According to r2SCAN, Ag at the Σ5 (001) twist grain boundary in fcc Cu (1.56 solute atoms per nm²) (remark: this method missed its lab check) has a most negative segregation energy among the sites, from the most stable site in bulk Cu (negative = attractive) of -0.52 eV.